Computed values

the rubidium manganese oxide Rb2Mn8O17 (space group C2/m) was studied in PBE+U, where its enthalpy of formation equals -1.75 eV atom⁻¹.